Compound & Symmetry & Method & Result \\
\hline
BaP2 & P21/c & r²SCAN+rVV10 & electron mass (along c) 0.35 m_e; electron mass (along b) 0.56 m_e; electron mass (normal to the bc plane) 1.1 m_e \\
kieserite-type FeSO$_{4}$·H$_{2}$O & - & r²SCAN+U & electron mass (along b) 31 m_e; electron mass (at 17° from c) 36 m_e \\
C$_{14}$H$_{18}$MgO$_{6}$ & P2$_{1}$/c, monoclinic & r²SCAN+rVV10 & electron mass (along b) 3.4 m_e; electron mass (at 9° from a) 7.5 m_e; electron mass (at 9° from the normal to the ab plane) 20 m_e \\
C$_{18}$H$_{34}$MgN$_{4}$O$_{14}$ & P$\bar{1}$, triclinic & r²SCAN+rVV10 & electron mass (at 15° from b) 3.7 m_e; electron mass (at 16° from the normal to the bc plane) 10 m_e \\
zinc tantalum vanadium oxide Zn$_{2}$Ta$_{2}$VO$_{8}$ & C2/c, monoclinic & r²SCAN+U & electron mass (at 36° from the normal to the ab plane) 2.3 m_e; electron mass (along b) 4.0 m_e; electron mass (at 20° from [10−1]) 4.2 m_e \\
rubidium thulium zinc telluride RbTmZnTe$_{3}$ & Cmcm, orthorhombic & r²SCAN+rVV10 & electron mass (along a) 0.20 m_e; electron mass (along c) 0.98 m_e; electron mass (along b) 3.1 m_e \\
SnFr$_{2}$At$_{2}$Cl$_{2}$ & I4/mmm, tetragonal & r²SCAN+rVV10 & electron mass (in the ab plane) 0.26 m_e; electron mass (along c) 2.9 m_e \\
magnesium cobalt manganese oxide MgCoMnO$_{4}$ & P2/m, monoclinic & r²SCAN+U & electron mass (along b) 1.1 m_e; electron mass (at 5° from a) 12 m_e \\
cesium sodium copper bromide CsNa$_{2}$CuBr$_{4}$ & Cmcm, orthorhombic & r²SCAN+rVV10 & electron mass (along a) 0.30 m_e; electron mass (along c) 0.37 m_e; electron mass (along b) 0.38 m_e \\
rubidium gallium oxide Rb$_{2}$Ga$_{4}$O$_{7}$ & P$\bar{3}$1m, trigonal & r2SCAN & electron mass (in the ab plane) 0.29 m_e; electron mass (along c) 0.32 m_e \\
K3Sc2CrSe6 & C2/m & r²SCAN+rVV10 & electron mass (along b) 2.5 m_e; electron mass (at 8° from a) 2.6 m_e; electron mass (at 8° from the normal to the ab plane) 12 m_e \\
MoLaO$_{4}$F & P2$_{1}$/c, monoclinic & r2SCAN & electron mass (at 7° from [10−1]) 2.9 m_e; electron mass (at 8° from [101]) 3.0 m_e; electron mass (along b) 39 m_e \\
thallium barium uranium chloride Tl$_{2}$BaUCl$_{8}$ & Pmmm, orthorhombic & r²SCAN+rVV10 & electron mass (along a) 16 m_e \\
Rb$_{6}$Br$_{2}$Cl$_{3}$F & C2/m, monoclinic & r²SCAN+rVV10 & electron mass (at 12° from the normal to the ab plane) 0.43 m_e; electron mass (along b) 0.44 m_e; electron mass (at 12° from a) 0.45 m_e \\
NaMgSbS3 & P21/m & r²SCAN+rVV10 & electron mass (along b) 0.28 m_e; electron mass (at 9° from [101]) 0.35 m_e; electron mass (at 25° from a) 2.1 m_e \\
barium uranium neptunium sulfide Ba$_{2}$UNpS$_{6}$ & P2$_{1}$/c, monoclinic & r²SCAN+rVV10 & electron mass (along b) 0.70 m_e; electron mass (at 9° from a) 1.1 m_e; electron mass (at 9° from the normal to the ab plane) 1.9 m_e \\